First-principles data

We ran DFT-r2SCAN on Y2Co12P7 in P-6, #174 and found that its density is 7.34 g/cm³. When Sr2Ag2Au4Al in I4/mmm, #139 is calculated with DFT-r2SCAN, the density is 9.93 g/cm³. When CuAl2 in I41/amd, #141 is calculated with DFT-r2SCAN, the density is 4.39 g/cm³. As measured, CuAl2 (θ, I4/mcm) has a density of 4.36 g/cm³. When CrMnRuSb in F-43m, #216 is calculated with DFT-r2SCAN, the density is 8.94 g/cm³. We ran DFT-r2SCAN on YAg2ScS4 in P2/m, #10 (remark: elastically unstable) and found that its density is 4.84 g/cm³. We ran DFT-r2SCAN on La2Rh4Sb3Te in P-4m2 and found that its density is 8.93 g/cm³. We ran DFT-r2SCAN on EuZn2Sn2 in P21/m and found that its density is 7.33 g/cm³. When LaRh5SnP2 in P4/mmm is calculated with DFT-r2SCAN, the density is 8.38 g/cm³. We ran r²SCAN+U on ZnMoO2 in R-3m, #166 and found that its density is 5.97 g/cm³. We ran DFT-r2SCAN on YV6Sn4 in R-3m, #166 and found that its density is 7.28 g/cm³. When URh2Si2 in I4/mmm is calculated with DFT-r2SCAN, the density is 10.1 g/cm³. We ran DFT-r2SCAN on Bi2TaO5F in Pca21, #29 and found that its density is 9.47 g/cm³. When Ba2Ti2O5 in Pmmm, #47 is calculated with r²SCAN+U, the density is 5.77 g/cm³. When Pd5Te2 in C2/m, #12 is calculated with DFT-r2SCAN, the density is 10.7 g/cm³. We ran r²SCAN+U on MnSn2SbO8 in Cmmm, #65 and found that its density is 6.52 g/cm³. We ran DFT-r2SCAN on KSc(SO4)2 in P-3m1, #164 and found that its density is 2.55 g/cm³. Experiment gives KSc(SO4)2 (monoclinic, KFe(SO4)2 type, C2/m) a density of 2.58 g/cm³ (X-ray density). We ran r²SCAN+rVV10 on MgCdTe2 in P3m1, #156 (remark: elastically unstable) and found that its density is 5.27 g/cm³. We ran DFT-r2SCAN on RbCa(NH2)3 in C2/c, #15 and found that its density is 2.23 g/cm³. We ran DFT-r2SCAN on Ag2PO4 in Fddd, #70 and found that its density is 5.75 g/cm³. We ran r²SCAN+rVV10 on BaAg2SiTe2Se2 in Fmm2, #42 and found that its density is 5.78 g/cm³. We ran DFT-r2SCAN on Ti2Fe2RuIrAl2 in P-4m2, #115 and found that its density is 8.71 g/cm³. We ran DFT-r2SCAN on IrAl6 in Cmcm, #63 and found that its density is 5.39 g/cm³. When Ba4Ca5 in I4/mmm, #139 is calculated with DFT-r2SCAN, the density is 2.57 g/cm³. When AgSnAsTe3 in P21/m, #11 is calculated with r²SCAN+rVV10, the density is 6.70 g/cm³. When V4GaAl in P4/mmm, #123 is calculated with DFT-r2SCAN, the density is 5.92 g/cm³. We ran DFT-r2SCAN on La2RhIr3Sb4 in P-4m2 and found that its density is 10.9 g/cm³. When CsCl-type YSb in Pm-3m, #221 is calculated with r²SCAN+rVV10 (remark: elastically unstable), the density is 6.45 g/cm³. In the lab, YSb (Fm-3m) shows a density of 5.97 g/cm³ (298 K). When LiYb2F7 in Cmm2, #35 is calculated with DFT-r2SCAN, the density is 5.04 g/cm³. When ScPtCu in Cmcm, #63 is calculated with DFT-r2SCAN, the density is 10.3 g/cm³. When WSe2 in P-6m2 is calculated with r²SCAN+rVV10 (remark: elastically unstable), the density is 8.39 g/cm³. In the lab, WSe2 (hexagonal, P63/mmc) shows a density of 9 g/cm³. We ran DFT-r2SCAN on MgCrPt6 in P4/mmm, #123 and found that its density is 17.3 g/cm³. When Ba2ZnB2S6 in C2/m, #12 is calculated with DFT-r2SCAN (remark: elastically unstable), the density is 3.71 g/cm³.